extra Pb atom in fluorosilicate glass (SiOF) with 7% F, charge state q = 0, lowest-energy site per supercell, averaged over supercells
functional: r²SCAN
remark: the glass is a bond-switching model
Bader charge of Pb: 0.16 e
net spin moment: 2 μB